rhombohedral ordered In0.5Al0.5N (space group #166) by PET-MAD-S 1.6+D3(BJ) (machine-learned potential) => volume 10.3 Å³ per atom
cubic Bi2TiAlO6 (bismuth titanium aluminum oxide) (space group #225) by DFT-PBE (remark: doubtful: it includes the strain energy of another functional's geometry) => formation energy -1.93 eV per atom
SnPbCd2Zn4Te8 (space group Pm), -1.2% biaxial strain in the (010) plane by DFT-r2SCAN => longest distance from Te to its first shell of neighbours 3.015 Å, strain normal to the (010) plane 0.937 %
low cristobalite (silicon(IV) oxide), under 1.5 GPa pressure by DFT-PBEsol => change in volume -9.713 %
monoclinic HfTi7Si7Ge (space group #6) by AM05 (remark: doubtful: it includes the strain energy of another functional's geometry) => formation energy -0.85 eV per atom
trigonal In2GaAlN4 (indium gallium aluminum nitride) (space group #156), P3m1 site ordering, fraction of unlike pairs = 20% by DFT-PBEsol => volume 13.2 Å³ per atom
rhombohedral BaSrTi2O6 (BST 50/50) (space group #160), biaxial ε∥ = -3%, (0001) plane by DFT-PBE => energy relative to the unstrained cell 24.60 meV/atom, mean in-plane stress, positive in tension -10.67 GPa
HfCu (space group Pm-3m) by DFT-PBE => bulk modulus 129 GPa
trigonal Mg6S5Se (space group #156), biaxial ε∥ = +2%, (10-10) plane by DFT-PBEsol => volume 23.5 Å³ per atom
orthorhombic Hf3NbO8 (hafnium niobium oxide) (space group #38), ε = -3% along [010], all other strain components zero by DFT-PBEsol => uniaxial stress, positive in tension -12.79 GPa
rhombohedral KSbS2 (space group #166), using the KYS2 cell parameters by PET-MAD-S 1.6+D3(BJ) (machine-learned potential) => shear modulus (Hill average) 26.30 GPa, Young's modulus (Hill average) 65.91 GPa, elastic constant C11 83.20 GPa, elastic constant C12 23.93 GPa, elastic constant C13 29.43 GPa, elastic constant C33 68.73 GPa
L10 NiZn (space group P4/mmm), +1% uniaxial strain along [110], other dimensions held by DFT-PBEsol => theoretical band gap 0.00 eV